clean (010)-oriented β-Ga2O3 slab, ligand transfer O* + MoF6 → O-MoF5* + F*, which hands F to a top Ga atom (originally bonded to 3 O), periodic surface cell, 1.37 nm² in area by r2SCAN+rVV10 (remark: the surface is metastable, as it has a lower form) -> Bader charge of the reacting Ga atom at the transition state 1.98 e, Bader charge of the reacting O atom at the transition state -1.20 e, Bader charge of the reacting Mo atom at the transition state 3.11 e, Bader charge of the reacting F atom at the transition state -0.73 e
bare GaN(10-10) surface, reaction N2H4(g) → NH2* + NH2* (dissociative adsorption; NH2 goes to the Ga atom and NH2 to the N atom) at two top atoms that surface each other across a trough (bare Ga and bare N), slab model with a 1.32 nm² lateral cell by r2SCAN+rVV10 -> Bader charge of the reacting Ga atom at the transition state 1.73 e
bare GaP(001)(2×4) mixed-dimer surface, reaction AsH3(g) → AsH2* + H* (dissociative adsorption; AsH2 goes to the Ga atom and H to the P atom) at the two atoms of one dimer (bare Ga and bare P), slab model with a 2.36 nm² lateral cell by r2SCAN+rVV10 -> Bader charge of the reacting Ga atom at the transition state 0.43 e, Bader charge of the reacting P atom at the transition state -0.76 e, Bader charge of the reacting As atom at the transition state 0.35 e, Bader charge of the reacting H atom at the transition state 0.03 e
GaF3(01-12), fivefold site, ligand transfer F* + SiCl2(CH3)2 → Cl* + SiFCl(CH3)2, which hands Cl to a top Ga atom (originally bonded to 5 F), periodic surface cell, 2.01 nm² in area by r2SCAN+rVV10 -> Bader charge of the reacting Ga atom at the transition state 2.17 e, Bader charge of the reacting F atom at the transition state -0.77 e, Bader charge of the reacting Si atom at the transition state 2.90 e, Bader charge of the reacting Cl atom at the transition state -0.65 e
bare Al0.25Ga0.75N(10-10) surface, reaction NH3(g) → NH2* + H* (dissociative adsorption; NH2 goes to the Ga atom and H to the N atom) at two bonded surface atoms (bare Ga and bare N), slab model with a 1.29 nm² lateral cell by r2SCAN+rVV10 (remark: one random arrangement of the alloy) -> Bader charge of the reacting Ga atom at the transition state 1.68 e, Bader charge of the reacting H atom at the transition state 0.50 e